Formula	Space group	Functional	Bulk modulus B [GPa]
AuSbSn	No. 198	PET-MAD-S 1.6 (machine-learned potential)	86